Computed values

When BaSb4O6 in P4/mmm is calculated with revTPSS, the near-Fermi-level density of states (DOS, window half-width ≈ 0.4 eV) is 0.135 states/eV per atom.
When Ag₃Zn₈ in C2/m is calculated with r²SCAN, the near-Fermi-level density of states (DOS, window half-width ≈ 0.4 eV) is 0.230 states/eV per atom.